Computed values

Within GGA-PBEsol, the point defect V_Si^{0} in Pd3SiSr3 (space group P-1) (28-atom simulation cell) (remark: doubtful: the average over energy may be far from the value at the Fermi level itself, and can even change the other way) is found to have an average DOS within approximately ±0.4 eV of the Fermi level of 0.473 states/eV per atom. CSb2Ti6(111) (space group Fm-3m) (t_film = 14.3 Å) was studied in r²SCAN, where its surface energy σ equals 1.41 J m-2. The point defect Sb_Ge in Fe13Ge3 (space group Pm-3m) (on 1 of 6 sublattice sites) was studied in r²SCAN, where its unit cell dimension a equals 5.803 Å, its average distance from the dopant site to its 8 nearest neighbors equals 2.593 Å and its per-atom volume change ΔV/V_0 equals 1.796 %. Within HISS, C2Mg(100) (space group P42/mnm) (t_film = 11.8 Å) is found to have a computed E_g (direct) of 4.509 eV. Within DFT-LDA, NbS2SeSnTe (space group Cm) is found to have an average DOS within approximately ±0.4 eV of the Fermi level of 0.418 states/eV per atom. Within r²SCAN, the point defect V_Ni^{0} in Al5CoNi2Ru2 (space group P4/mmm) (40-atom simulation cell) is found to have an average DOS within approximately ±0.4 eV of the Fermi level of 0.451 states/eV per atom, a spin polarization near E_F of 5.43 % and a maximum local spin moment of 0.750 Bohr magnetons. Within rMS-RPBEl, the point defect N_C in AuC2Nb4Si (space group P-6m2) (on 1 of 8 sublattice sites) (remark: doubtful: it includes the strain energy of another functional's geometry) is found to have a substitutional energy of -0.36 eV. Within GGA-PBEsol, Sc8Se7Te (space group C2/m) is found to have an atomic volume of 20.4 Å3/atom. I substituting for Se (3-fold site) in a sheet of HfSe3 (1 in 48) was studied in DFT-LDA, where its vacuum work function equals 5.46 eV. CaMg6Sr (space group P4/mmm) was studied in PET-OMat-S (machine-learned potential), where its E_form equals -0.03 eV atom⁻¹. A film with its surfaces parallel to the (11-20) planes of Al3CuNi (≈8-Å-thick layer) was studied in GGA-PBEsol, where its vacuum work function equals 4.31 eV. The point defect Se_S (next to 1 In, 2 Mg and 1 Sc) in InMgS4Sc (space group Imma) (on 1 of 16 sublattice sites) was studied in HSE, where its computed maximum bandgap in the neighbourhood of the Fermi energy equals 1.559 eV and its computed ε(lowest unoccupied) − ε(highest occupied) equals 1.559 eV. Co3IrNi (space group R3m) was studied in GGA-PBEsol, where its net spin moment equals 1.16 μ_B/atom. LaMgPd2(11-20) (space group R-3m) (t_film = 9.0 Å) was studied in HISS, where its computed band-gap energy equals 0.00 eV. Fe3Ge2(10-11) (space group R-3m) (t_film = 4.2 Å) was studied in GGA-PBEsol, where its vacuum work function equals 4.73 eV. The point defect N_S (site 1 of 2) in CuS2Y (space group P212121) (on 1 of 16 sublattice sites) was studied in GGA-PBEsol, where its computed maximum bandgap in the neighbourhood of the Fermi energy equals 1.113 eV and its computed ε(lowest unoccupied) − ε(highest occupied) equals 0.000 eV.